PbGeBr4 (P2/m) by optB88-vdW => hole effective mass (harmonic mean over directions) 1.002 m₀
orthorhombic C13H16Ru (P2_12_12_1), pressure: 8 GPa by vdW-DF-cx (remark: doubtful) => hole effective mass (harmonic mean over directions) 7.090 m₀
monoclinic InAl3P2SbAs (Cm) by optPBE-vdW => hole effective mass (harmonic mean over directions) 0.236 m₀
trigonal KIrTe2 (P-3m1) by PBEsol (remark: doubtful) => hole effective mass (harmonic mean over directions) 1.337 m₀